First-principles data

formula  space group  system  functional  remark  result
monoclinic Hg3PClI2  #6  -  PBEsol  -  min. optical phonon freq. at Γ (imag. as negative) 23.90 cm⁻¹
rhombohedral NiPt  #166  biaxially strained by +0.75% in the (10-10) plane  PBEsol  -  min. optical phonon freq. at Γ (imag. as negative) 130.8 cm⁻¹
TaSnSSe3  P3m1  +1.5% shear strain between [11-20] and [1-100]  r2SCAN+D3(BJ)  -  min. optical phonon freq. at Γ (imag. as negative) 22.32 cm⁻¹
MgZnIn  F-43m  -  HSE06  -  min. optical phonon freq. at Γ (imag. as negative) 139.1 cm⁻¹
tetragonal AgAlO2  #122  -  MACE-MPA-0+D3(BJ) (machine-learned potential)  -  min. optical phonon freq. at Γ (imag. as negative) 51.33 cm⁻¹
orthorhombic MgGeAs2  #33  -  PET-MAD-S 1.6 (machine-learned potential)  -  min. optical phonon freq. at Γ (imag. as negative) 56.45 cm⁻¹
trigonal Au2PdInSb  #156  -  PBEsol  -  min. optical phonon freq. at Γ (imag. as negative) 73.04 cm⁻¹
La6As2PSb3  C2/m  -  PBEsol  -  min. optical phonon freq. at Γ (imag. as negative) 75.84 cm⁻¹
α-Ti  -  biaxially strained by +2.4% in the (10-10) plane  PET-MAD-S 1.6 (machine-learned potential)  -  min. optical phonon freq. at Γ (imag. as negative) 112.0 cm⁻¹
monoclinic Fe2P2O7  #12  -  r2SCAN  doubtful: the run may have ended in a false, metastable or unconverged electronic or spin state  min. optical phonon freq. at Γ (imag. as negative) -1043 cm⁻¹
tetragonal MgAgCu  #129  -  PET-MAD-S 1.6 (machine-learned potential)  -  min. optical phonon freq. at Γ (imag. as negative) 82.64 cm⁻¹
monoclinic Cs4AuHCl2  #10  uniaxial strain ε = +1.5% along [010]  PBEsol  -  min. optical phonon freq. at Γ (imag. as negative) 23.53 cm⁻¹
hexagonal CuF3  #182  biaxially strained by -2% in the (10-10) plane  PBEsol  -  min. optical phonon freq. at Γ (imag. as negative) 160.7 cm⁻¹
monoclinic MgV2I6  #12  -  PET-OMat-S+D3(BJ) (machine-learned potential)  -  min. optical phonon freq. at Γ (imag. as negative) 44.67 cm⁻¹
rhombohedral CaYSbS  #160  -  PBEsol  -  min. optical phonon freq. at Γ (imag. as negative) 126.5 cm⁻¹
CGeSi4  P3m1  -  PET-OMAD-S (machine-learned potential)  -  min. optical phonon freq. at Γ (imag. as negative) 81.39 cm⁻¹
rhombohedral Ca2ScBiO6  #148  -  HSE06  -  min. optical phonon freq. at Γ (imag. as negative) 81.25 cm⁻¹
trigonal NaSrTlCl6  #149  -  PBEsol  -  min. optical phonon freq. at Γ (imag. as negative) 12.02 cm⁻¹; ⟨ε∞⟩ 3.124; directionally averaged long-wavelength refractive index 1.767
monoclinic PtSSe  #12  -  PET-OMat-S+D3(BJ) (machine-learned potential)  -  min. optical phonon freq. at Γ (imag. as negative) 101.1 cm⁻¹
orthorhombic Ga3AsS2  #71  -  SevenNet-0 (machine-learned potential)  doubtful: it relaxed to a cell whose proportions differ from the given one's by over 8%  min. optical phonon freq. at Γ (imag. as negative) -137.5 cm⁻¹
rhombohedral Hf2Ti3Mn  #166  -  r2SCAN  -  min. optical phonon freq. at Γ (imag. as negative) 103.1 cm⁻¹
trigonal Ca2SCl2  #164  -  r2SCAN+D3(BJ)  -  min. optical phonon freq. at Γ (imag. as negative) 94.92 cm⁻¹; lattice thermal conductivity κ⊥ (normal to c) at 300 K 7.622 W m⁻¹ K⁻¹
In2AlBAs4  Amm2  at 2 GPa  r2SCAN  -  min. optical phonon freq. at Γ (imag. as negative) 45.34 cm⁻¹
monoclinic YNbSe4  #15  biaxially strained by +1% in the (010) plane  r2SCAN  -  min. optical phonon freq. at Γ (imag. as negative) 58.37 cm⁻¹
LaLuPS  R3m  -  PET-OMAD-S (machine-learned potential)  -  min. optical phonon freq. at Γ (imag. as negative) 93.13 cm⁻¹
cubic RaZrO3  #221  -  r2SCAN+D3(BJ)-ATM  -  min. optical phonon freq. at Γ (imag. as negative) 122.4 cm⁻¹; ⟨ε∞⟩ 4.558; directionally averaged long-wavelength refractive index 2.135; birefringence n∥ − n⊥ relative to the optic axis 0.000
Cd2SnGeN4  I-4  on the lattice of Zn2SnGeN4  PBEsol  -  min. optical phonon freq. at Γ (imag. as negative) 78.63 cm⁻¹
monoclinic BiBr3  #12  -  rev-vdW-DF2  -  min. optical phonon freq. at Γ (imag. as negative) 34.45 cm⁻¹
rhombohedral WSSe  #160  (0001) biaxial strain, ε∥ = +1.5%, ε⊥ = 0  BEEF-vdW  -  min. optical phonon freq. at Γ (imag. as negative) 192.3 cm⁻¹
tetragonal In2Ag2SnSb  #99  -  r2SCAN  -  min. optical phonon freq. at Γ (imag. as negative) 21.29 cm⁻¹
orthorhombic MgCd2ZnSTe3  #38  -  PBEsol  -  min. optical phonon freq. at Γ (imag. as negative) 27.12 cm⁻¹
rhombohedral ZrTe2  #166  -  LDA  -  min. optical phonon freq. at Γ (imag. as negative) 98.08 cm⁻¹